(0001) face of 4H-SiC fully covered with OH, one on each surface Si atom, ordered monolayer of the silanetriol C11H26O4Si (O-H* + R-Si(OH)3 → O-Si(OH)2R* + H2O, R = 11-hydroxyundecyl), 4.07 molecules per nm², 1 per cell / rev-vdW-DF2 (remark: on the hexagonally stacked one of this polytype's two terraces; the silanes aren't cross-linked) / number of gauche bonds in the tails: 0 per cell / mean number of bonds to the surface: 1 per molecule / bond length from the molecule's Si to the surface's O: 1.66 Å
InGaZnO4 (amorphous), O atom (bonded to 1 In and 2 Ga; 3.79 Å from the defect) at an O vacancy holding one H (charge -1; as H on metal; the missing O was bonded to 2 Ga and 1 Zn; nearest metals Ga at 1.5 Å, Ga at 1.5 Å, Zn at 2.0 Å, Zn at 3.8 Å and In at 3.8 Å) / r2SCAN meta-GGA (remark: not checked against measurements; a learned potential made the glass; metals trap two of the electrons, and in HSE06 such forms are almost never as stable as charge +1; without the cell's charged background, about 0.2 eV higher per unit of positive charge; with the core hole its sign may differ) / initial-state O 1s binding-energy shift (relative to its element's mean in the defect-free film): 0.54 eV / initial-state O 1s binding-energy shift (relative to the same atom without the defect): -0.01 eV
HfSiO4 [I4_1/amd], substitutional barium on the silicon site / r²SCAN with HSE06 band edges + a polaron self-interaction correction (remark: a charge may not be stable; the host's gap may be too narrow; the carriers probably lie mostly on the host's atoms) / transition level above valence band (-1/-2): 3.17 eV / transition level below conduction band (-1/-2): 4.07 eV
CH3OH adsorbed on Al-terminated D023-ZrAl3(110) / detailed balance with unit sticking on optB88-vdW//rev-vdW-DF2 (remark: the same calculation in rev-vdW-DF2 missed its lab check on binding energies) / log10 of the desorption rate constant in s⁻¹ (200 °C): 8.2 / log10 of the desorption rate constant in s⁻¹ (300 °C): 9.5 / log10 of the desorption rate constant in s⁻¹ (400 °C): 10.4
aqueous-phase ligand substitution ([Cu(H2O)4]⁺ + C10H8N2 → [Cu(C10H8N2)(H2O)2]⁺ + 2 H2O), ligand, in any protonation state: 2,2′-bipyridine / ωB97M-V/SMD//B3LYP-D4 with 12 explicit outer waters (remark: this method missed its lab check; the method's mean absolute error on like measurements is 2.5 log units) / log10 of the binding constant at 25 °C: 7.9 / standard Gibbs energy of reaction at 25 °C: -44.9 kJ/mol
Au_4/m-HfO2(-111) with 2.3 terminal OH/nm² and 2.3 bridging OH/nm², lowest heaped or upright form / r²SCAN+rVV10 / shortest Au-Au distance within the cluster: 2.50 Å / shortest distance to a surface O atom: 2.08 Å / net Bader charge on the cluster: -0.17 e / net Hirshfeld spin moment on the cluster: 0.0 μB / adhesion energy against the free cluster frozen in this shape (positive if bound): 3.58 eV
amorphous Ga-Zn oxide (Ga:Zn = 1:5), O atom (bonded to 4 Zn; 3.21 Å from the defect) at an O vacancy (charge 0; the missing O was bonded to 1 Ga and 3 Zn; nearest metals Ga at 1.6 Å, Zn at 1.7 Å, Zn at 2.6 Å, Zn at 2.8 Å and Ga at 3.2 Å) / HSE06 on r²SCAN geometries (remark: such values missed their lab check; a learned potential made the glass) / quadrupole coupling C_Q of ¹⁷O: 5.02 MHz
a-In–Ga–Zn–O with cation ratio In:Ga:Zn = 5:1:3, nearest metal to an H on metal at an O vacancy holding two H (charge +2) / HSE06 ΔSCF on r²SCAN geometries (remark: not checked against measurements; a learned potential made the glass; without the cell's charged background, about 0.2 eV higher per unit of positive charge; some sites include a lasting rearrangement of the glass) / core-level In 3d binding-energy shift (relative to its element's mean in the defect-free film, mean over 5 sites where that is In): 0.30 eV / core-level In 3d binding-energy shift (relative to its element's mean in the defect-free film, lowest of 5 sites where that is In): -0.02 eV / core-level In 3d binding-energy shift (relative to its element's mean in the defect-free film, highest of 5 sites where that is In): 0.77 eV
interstitial hydrogen in amorphous indium gallium zinc oxide (In:Ga:Zn = 10:1:1), mean over samples / HISS + transition-state theory with r²SCAN prefactors (remark: a learned potential made the glass; the activation energy is too high, to judge by measurements) / log10 of the defect's diffusivity in cm²/s (at 100 °C, Fermi level at the conduction band minimum, with trapping at charge -1): -21.4 / log10 of the defect's diffusivity in cm²/s (at 200 °C, Fermi level at the conduction band minimum, with trapping at charge -1): -17.1 / log10 of the defect's diffusivity in cm²/s (at 300 °C, Fermi level at the conduction band minimum, with trapping at charge -1): -14.3 / log10 of the defect's diffusivity in cm²/s (at 400 °C, Fermi level at the conduction band minimum, with trapping at charge -1): -12.3
a-In-Ga-O (cation ratio In:Ga = 2:1), O atom (bonded to 1 In and 2 Ga at 1.89 to 2.12 Å), defect-free, quenched sample 6 / r2SCAN meta-GGA (remark: such values missed their lab check; a learned potential made the glass) / quadrupole coupling C_Q of ¹⁷O: 4.72 MHz / field-gradient asymmetry η: 0.22
sapphire (Al2O3), substitutional silicon on the aluminum site next to substitutional calcium on the aluminum site, in its lowest form at each charge / DD-r²SCAN (remark: not checked against measurements) / lowest principal value of the elastic dipole (positive if it expands the crystal) (charge 0): 9.6 eV / middle principal value of the elastic dipole (positive if it expands the crystal) (charge 0): 17.5 eV / highest principal value of the elastic dipole (positive if it expands the crystal) (charge 0): 17.5 eV
initially bare tetragonal SrTiO3(001), TiO2-ended, after adsorbing 7.4 HF per nm², removal of one surface atom as TiF4(g), 1.21 nm² cell / RPBE//r²SCAN+rVV10 (remark: not checked against measurements; a rebuilt layer, which a real surface needn't reach; an upper bound) / removal energy (at the easiest site found, with any ligands taken from the surface): 2.87 eV